First-principles data

Crystal, System, Functional, Remark, Result
free-standing (-111) slab of monoclinic (P21/c) ZrO2 with 2 cation layers, with 4 H2O taken up on each face per 44 Å² cell, r2SCAN+rVV10, not checked against measurements; some molecules are loosely bound and turn easily; sensitive to the arrangement of H; the k-mesh can miss a band edge, average ionization potential of the two surfaces 5.62 eV; χ (mean of both faces) 1.14 eV; theoretical electronic band gap (counting any surface states) 4.48 eV
T-phase (P42/nmc) HfO2 (112) film with 8 layers of metal ions and vacuum on both sides, "indexed on a 3.6 × 3.6 × 5.2 Å cell, 2×1 cell, bare", one-shot HSE06 on r2SCAN+rVV10 orbitals and geometries, not checked against measurements; it may have no barrier to the lower form; only metastable; the k-mesh can miss a band edge, average ionization potential of the two surfaces 7.17 eV; χ (mean of both faces) 1.74 eV; theoretical electronic band gap (counting any surface states) 5.43 eV
unsupported (110) slab of rutile TiO2 (space group P42/mnm) containing 6 cation layers, bare, HSE06 on r2SCAN+rVV10 geometries, not checked against measurements; the k-mesh can miss a band edge, average ionization potential of the two surfaces 8.38 eV; χ (mean of both faces) 4.83 eV; theoretical electronic band gap (counting any surface states) 3.55 eV
a free-standing (001) film of 6 cation layers cut from polar orthorhombic (Pca21) Hf0.5Zr0.5O2, "polar axis c, Hf and Zr in alternate planes, with 1 × (O added as a peroxide) on each face per 26 Å² cell, faces named by its polarization as cut", r2SCAN+rVV10, "not checked against measurements; the film left that phase as it relaxed, and what it became depends on the search; the k-mesh can miss a band edge", ionization potential E_vac − E_VBM at the positively polarized surface 7.02 eV; ionisation energy at the polarisation's negative face 7.02 eV; electron affinity E_vac − EC on the side with positive bound polarization charge 3.14 eV; electron affinity χ of the negatively poled surface 3.14 eV; theoretical electronic band gap (counting any surface states) 3.88 eV
free-standing wurtzite (P6_3mc) AlN(11-20) slab with 16 cation layers, bare, r2SCAN+rVV10, not checked against measurements; the k-mesh can miss a band edge, average ionization potential of the two surfaces 6.11 eV; χ (mean of both faces) 2.35 eV; theoretical electronic band gap (counting any surface states) 3.76 eV
free-standing β-Ga2O3 (-201) slab (C2/m phase) with 6 cation layers, "indexed on a 12.2 × 3.0 × 5.8 Å cell, 2×1 cell, with 2 HCl taken up on each face per 45 Å² cell", one-shot HSE06 on r2SCAN+rVV10 orbitals and geometries, not checked against measurements; sensitive to the arrangement of H; the k-mesh can miss a band edge, average ionization potential of the two surfaces 8.21 eV; χ (mean of both faces) 5.07 eV; theoretical electronic band gap (counting any surface states) 3.14 eV